DFT results

[rev-vdW-DF2] AlH2Cl adsorbate on the Al/Ir-terminated IrAl(110) facet (remark: a bond is so stretched that an adsorbate may be little more than its pieces): shortest interfacial Al–Ir bond, adsorbate Al to surface Ir = 2.43 Å, shortest Al_ads–Al_surf distance = 2.81 Å, shortest interfacial H–Ir bond, adsorbate H to surface Ir = 1.64 Å, r(Al–Cl) within the adsorbate = 2.09 Å